gaseous Si(NH2), name: amidosilicon by binary-encounter-Bethe (BEB) theory on G0W0 levels//ωB97X-D3(BJ) (remark: not checked against measurements) => energy of the electron-impact ionisation cross-section maximum 58 eV
gaseous Sn(SiH3)3, name: tris(silyl)tin by binary-encounter-Bethe (BEB) theory on G0W0 levels//ωB97X-D3(BJ) (remark: not checked against measurements) => energy of the electron-impact ionisation cross-section maximum 54 eV